Computed values

1. Ni in place of one Si atom in the top plane of the Si/Ti-terminated Ti5Si3(0001) surface: rev-vdW-DF2 height of Ni relative to the top atomic plane of the clean surface -0.27 angstrom, displacement Δr of Ni from its nominal lattice site 0.27 angstrom, shortest d(Ni–Ti) 2.38 angstrom, shortest d(Ni–Si) 2.83 angstrom, Ni Bader charge -1.21 e, maximum displacement of the host atoms 0.25 angstrom
2. single nickel solute atom on a substitutional site 3.0 Å below the (100) surface of molybdenum: rev-vdW-DF2 height of Ni relative to the top atomic plane of the clean surface -3.08 angstrom, displacement Δr of Ni from its nominal lattice site 0.07 angstrom, shortest d(Ni–Mo) 2.67 angstrom, Ni Bader charge -0.38 e, maximum displacement of the host atoms 0.22 angstrom